DFT results

* clean (0001) facet of Co, reaction Ru(tmm)(CO)3 → C7H5O3Ru* + H* (by C-H scission; Ru(tmm)(CO)3 = tricarbonyl(trimethylenemethane)ruthenium) at a full inhibitor layer of ethanol (bound by EtOH → C2H5O* + ½ H2; 5.4 per nm²), 1.47 nm² cell: r2SCAN+rVV10 (remark: an unconfirmed saddle; the inhibitors move aside, over an unknown barrier) QTAIM charge of the reacting C atom at the transition state -0.44 e, QTAIM charge of the reacting H atom at the transition state -0.11 e
* EtSH adsorbed on bare α-MoO3(010), coverage 0.77 per nm², intact: rev-vdW-DF2//r2SCAN+rVV10 (remark: not checked against measurements; the gap nearly closes, so it's sensitive to the cell and method) E_ads (negative for stable adsorption) -0.26 eV
* amorphous InGaZnO4, O atom (neighbours Ga at 1.91 Å (which has 5 O), Zn at 2.01 Å (4 O), In at 2.17 Å (5 O), In at 2.21 Å (5 O); 2.6 Å from the defect) at an O vacancy (charge +2; the missing O was bonded to 2 In, 1 Ga and 1 Zn; nearest metals In at 2.3 Å, Zn at 2.4 Å, In at 2.5 Å, Ga at 2.8 Å and Zn at 3.3 Å), 1 eV broadening, energy scale calibrated to ZnO's measured peak: r2SCAN with half a core hole (remark: not checked against measurements; a learned potential made the glass) O K-edge absorption cross section at the 1st of 2 peaks 1.32 Mb, O K-edge absorption cross section at the 2nd of 2 peaks 1.01 Mb
* antipolar o-HfO2 (100) film (Pbca, freestanding, 6 cation layers thick), indexed on a 10.0 × 5.2 × 5.0 Å cell, with 1 H2O taken up on each face per 26 Å² cell: r2SCAN+rVV10 (remark: the same calculation in HSE06 missed its lab check; sensitive to the arrangement of H; the k-mesh can miss a band edge) E_vac − E_VBM(bulk) averaged over both surfaces 7.08 eV
* acetylacetonate adsorbates on rhodium (111), 1.57 nm² cell, acac: acetylacetonate: optB88-vdW//rev-vdW-DF2 (remark: not checked against measurements) adsorbate formation energy, averaged over all adsorbates at 0.6/nm², with respect to CH4(g), H2O(g) and H2(g) 3.95 eV, adsorbate formation energy, averaged over all adsorbates at 1.3/nm², with respect to CH4(g), H2O(g) and H2(g) 3.92 eV, adsorbate formation energy, averaged over all adsorbates at 1.9/nm², with respect to CH4(g), H2O(g) and H2(g) 3.95 eV, adsorbate formation energy, averaged over all adsorbates at 2.5/nm², with respect to CH4(g), H2O(g) and H2(g) 4.04 eV, adsorbate formation energy, averaged over all adsorbates at 3.2/nm², with respect to CH4(g), H2O(g) and H2(g) 4.22 eV, adsorbate formation energy, averaged over all adsorbates at 4.5/nm², with respect to CH4(g), H2O(g) and H2(g) 4.80 eV
* the reaction Ru(Me-amd)2(CO)* → Ru(Me-amd)(CO)* + Me-amd* on Al-terminated RuAl(100), Me-amd: N,N'-dimethylacetamidinate: r2SCAN+rVV10//rev-vdW-DF2 (remark: the same calculation in rev-vdW-DF2 missed its lab check; the barrier may be too low, as DFT didn't follow the whole path) forward activation barrier from the adsorbed reactant 0.56 eV
* amorphous hydrogenated silicon nitride (SiN:H) with 20 atomic percent hydrogen (simulation cell Si44N62H26), one H2 molecule, at one cell's bottleneck, in a ring of 6 Si and 6 N atoms, centred 1.23 Å from the nearest atom of the undisturbed glass, closest contact H to H 1.65 Å: PBE0-D3(BJ) on r2SCAN+rVV10 geometries (remark: not checked against measurements; the glass is a bond-switching model) activation energy for permeation, from the gas phase to the top of the easiest path through the glass 1.41 eV, Ea for diffusion (highest transition state on the easiest route through the glass vs. the most stable site) 1.60 eV
* neutral Si–Ge bond hydrolysis in Si(GeH3)(OH)2–GeH3 (SiGe cluster model) in water, 3 further explicit waters, in pure water, an alternative to the lowest path found, direct path with no adduct: DLPNO-CCSD(T)/CBS//B3LYP-D4 plus ωB97M-V/SMD solvation (remark: this method missed its lab check; ωB97M-V's barriers for Ge and SiGe are far above those from measured etch rates) effective activation Gibbs energy at 25 °C (maximum rise above the lowest preceding minimum, reactants included) 93.9 kJ mol⁻¹
* shorted metal-insulator-metal capacitor with WSi2(110) electrodes and a wurtzite GaN(0001) dielectric, 8 cation planes thick, tetragonal WSi2 strained to fit the film, abrupt single-domain model, planes counted from the interface that the polarization points away from: r2SCAN+rVV10 (remark: not checked against measurements; the electrode is strained by up to 6.1%; an electrode reconstructed) Fermi-level density of states of cation layer 1 0.017 per eV per cation, Fermi-level density of states of cation layer 2 0.0014 per eV per cation, Fermi-level density of states of cation layer 3 0.00024 per eV per cation, Fermi-level density of states of cation layer 4 0.00011 per eV per cation, Fermi-level density of states of cation layer 5 0.00041 per eV per cation, Fermi-level density of states of cation layer 6 0.0024 per eV per cation
* dissociation of adsorbed MoO2Cl2 into adsorbed MoOCl2 and O on Si-precovered Mo(110) (10.7 Si atoms per nm²), 1.12 nm² cell: RPBE//rev-vdW-DF2 (remark: the barrier may be too high, as the path starts above the reactants' lowest state; the saddle has no imaginary mode on a rigid slab; the surface itself rearranges) transition-state level on the energy profile, with the gas-phase reactant as zero -0.28 eV, ΔEa,app (covered − clean), with gas-phase reference states 2.53 eV
* amorphous ternary oxide containing indium and gallium in a mole ratio of 3 to 1, In atom (bonded to 5 O at 2.07 to 2.32 Å) (the lower in coupling of 2 such), defect-free, quenched sample 4: DFT-r2SCAN (remark: such values missed their lab check, which had only other elements; a learned potential made the glass) ¹¹⁵In C_Q -208 MHz, asymmetry parameter η of the electric field gradient tensor 0.61
* the reaction CCHCHCHCHC* + O* → CCHCHCCHC* + OH* on Ru(10-11): r2SCAN+rVV10//rev-vdW-DF2 (remark: not checked against measurements) ΔrE for separately adsorbed species 0.08 eV